DFT results

Measurements on VC (Fm-3m) find a shear modulus of 157 GPa (298 K) and a Young's modulus of 430 GPa (cubic). Within PBE, rock-salt VC in Fm-3m is found to have a DOS near EF (about ±0.2 eV) of 0.531 states/eV per atom, a Fermi-surface average of vF of 4.890 10⁵ m/s, a G_VRH of 212.3 GPa, a Young's modulus (Voigt–Reuss–Hill average) of 518.2 GPa, an elastic constant C11 of 646.2 GPa and an elastic constant C12 of 140.2 GPa.
Within SevenNet-0 (machine-learned potential), cubic Li2Mg in Fd-3m, cubic ((001) in-plane biaxial strain of +1%) is found to have a strain energy per atom of 0.452 meV atom⁻¹ and an average of the two in-plane principal stresses (tension taken as positive) of 0.366 GPa.
Within EAM (force field), triclinic CoCu4 in P-1, triclinic is found to have a G_VRH of 53.91 GPa, a Young's modulus (Voigt–Reuss–Hill average) of 142.2 GPa, a Poisson's ratio (Voigt–Reuss–Hill average) of 0.319, a longitudinal sound velocity vl (polycrystalline) of 4.775 km s⁻¹, a polycrystalline shear wave velocity of 2.462 km s⁻¹ and a ΘD (elastic) of 361.6 K.
Y2NiAlO6 in R-3 was studied in PBEsol, where its net magnetic moment μ equals 0.10 μB per atom.
Within GW (G₀W₀@PBE), trigonal Mg3SeTe2 in P3m1, trigonal ((0001) in-plane biaxial strain of -0.5%) is found to have a theoretical direct band gap of 3.077 eV.
Within PBE, hexagonal As4Mo2TaW in P-6m2, hexagonal is found to have a DOS near EF (about ±0.2 eV) of 1.054 states/eV per atom.
Measurements on unstrained SiC (6H, P63mc) find an electron mass of 0.69 m_e. Within r²SCAN+D4, 6H-carborundum in P63mc, hexagonal ((11-20) in-plane biaxial strain of +1.2%) is found to have a me* of 0.48 m₀.
Within LDA, pseudocubic cadmium indium selenide is found to have a hole conductivity effective mass (directional harmonic mean) of 0.721 m₀.